Simulation summary

low-density amorphous structure of InGaZnO4 at 5.53 grams per cubic centimetre, O atom (bonded to 1 Ga and 2 Zn; 2.64 Å from the defect) at an O vacancy holding one H (charge -1; as H on metal; the missing O was bonded to 1 In and 2 Ga; nearest metals Ga at 1.6 Å, In at 2.1 Å, Ga at 2.5 Å, Zn at 3.4 Å and In at 3.5 Å) by r2SCAN (remark: not checked against measurements; a learned potential made the glass; metals trap two of the electrons, and in HSE06 such forms are almost never as stable as charge +1; includes a lasting rearrangement of the glass; without the cell's charged background, about 0.2 eV higher per unit of positive charge; with the core hole its sign may differ) => initial-state O 1s binding energy relative to the average for oxygen in the defect-free film -0.41 eV, O 1s binding energy shift without final-state effects, relative to the same atom in the absence of the defect -0.30 eV